According to DFT (r2SCAN), Pb2CN2Cl2 (space group C2/m) has a mean distance from Cl to its 14 nearest neighbours of 3.445 Å.